DFT results

We ran r2SCAN+rVV10 on tetragonal (P42/nmc) HfO2 with Mg on 3.12% of the cation sites and compensating vacancies on 1.56% of the O sites (clamped to the polar phase's (111) plane at -2% biaxial strain, in its own lowest orientation, one quasi-random Hf31MgO63 cell) (remark: the tetragonal cell is distorted, and is tetragonal only on average) and found that its mean Born effective charge of Mg is 2.23 e, its mean Born effective charge of Hf is 5.19 e and its mean Born effective charge of O is -2.59 e.

We ran r2SCAN+rVV10 on monoclinic (P21/c) Hf0.5Zr0.5O2 with Mg on 6.25% of the cation sites and compensating vacancies on 3.12% of the O sites (clamped to the polar phase's (001) plane at 0% biaxial strain, in its own lowest orientation, one quasi-random Hf15Zr15Mg2O62 cell) and found that its mean Born effective charge of Mg is 2.25 e, its mean Born effective charge of Hf is 5.10 e, its mean Born effective charge of Zr is 5.17 e and its mean Born effective charge of O is -2.56 e.